DFT results

We ran r2SCAN on an O atom (bonded to 2 In, 1 Ga and 1 Zn; 3.02 Å from the defect) at an O vacancy (charge +2; the missing O was bonded to 1 In, 2 Ga and 1 Zn; nearest metals In at 2.3 Å, Zn at 2.3 Å, Ga at 2.4 Å, Ga at 2.7 Å and Ga at 2.9 Å) in amorphous InGaZnO4 (remark: not checked against measurements; a learned potential made the glass; includes a lasting rearrangement of the glass; without the cell's charged background, about 0.2 eV higher per unit of positive charge; with the core hole its sign may differ) and found that its O 1s binding energy shift without final-state effects, relative to the O average in the defect-free film is -0.15 eV and its initial-state O 1s core-level binding energy shift relative to the same atom in the defect-free structure is 0.18 eV.